Computed values

B2GP-PLYP-D3(BJ)//ωB97X-D3(BJ) run on gas-phase DEA reaction CH₂OH + e⁻ → HOCH + H⁻, parent molecule: hydroxymethyl radical (remark: not checked against measurements) finished: thermochemical onset at 0 K = 3.03 eV